* C40 NbSi2 (P6422), (0001) surface, 17.5 Å thick film: revPBE DOS within ~0.2 eV of E_F 0.602 states/eV per atom
* WNbO4 (Cmmm), (010) surface, 14.1 Å film: GGA-PBE (remark: doubtful: it includes the strain energy of another functional's geometry) surface energy γ 0.96 J m-2